Calculated properties

r²SCAN+rVV10 run on Rb6Au3BrCl2 [C2/m] finished: EFG V_zz (Br) = 0.71 ×10²¹ V/m², η_Q(Br) = 0.02, unsigned quadrupole coupling constant (QCC) of Br = 5.30 MHz, maximum bromine nuclear quadrupole resonance (NQR) frequency = 2.65 MHz, EFG V_zz (Cl) = 0.178 ×10²¹ V/m², η_Q(Cl) = 0.31
r²SCAN+rVV10 run on Fr2Hg3Ge2S8 [P-1] finished: Ge–S nearest-neighbor distance = 2.21 angstrom, Hg–S nearest-neighbor distance = 2.35 angstrom, Fr–S nearest-neighbor distance = 3.60 angstrom
r²SCAN+U run on LaTi(PO4)2 [C2, No. 5] finished: ΔH_f = -3.11 eV atom⁻¹
r²SCAN run on Sc3Ru3GeP2 [P-62m, No. 189] finished: reflectance (λ = 450 nm) = 47 %, reflectance (λ = 550 nm) = 43 %, reflectance (λ = 633 nm) = 51 %, reflectance (λ = 650 nm) = 51 %
r²SCAN run on KBaCuH4 [P2_1/m, No. 11] finished: b-axis electron effective mass = 0.61 m₀, electron effective mass at 7° from the normal to the ab plane = 0.73 m₀, electron effective mass m_e* at 7° from a = 1.1 m₀
r²SCAN run on Cu2GeO3 [Imm2] finished: Cu 3d PDOS per atom integrated over occupied states = 9.7, E_F-referenced center of mass of the occupied Cu 3d partial DOS = -1.50 eV, Ge 4s PDOS per atom integrated over occupied states = 0.6, E_F-referenced center of mass of the occupied Ge 4s partial DOS = -10.10 eV, Ge 4p PDOS per atom integrated over occupied states = 1.0, E_F-referenced center of mass of the occupied Ge 4p partial DOS = -7.08 eV
r²SCAN+U+rVV10 run on KCaFeBr5 [C2/c, No. 15] finished: energy separation to the next valence band of the same spin = 0.00 eV
r²SCAN run on ScRu6Ge6 [P6/mmm, No. 191] finished: average QTAIM atomic volume of Sc = 11.4 Å³, average QTAIM atomic volume of Ru = 16.3 Å³, average QTAIM atomic volume of Ge = 15.3 Å³